With HSE06 on r2SCAN geometries, we obtain for an O atom (bonded to 3 Ga and 1 Zn at 1.88 to 2.20 Å) in a-Ga-Zn-O (cation ratio Ga:Zn = 5:1) (defect-free quenched configuration #4) (remark: such values missed their lab check; a learned potential made the glass) a C_Q(¹⁷O) of 4.38 MHz.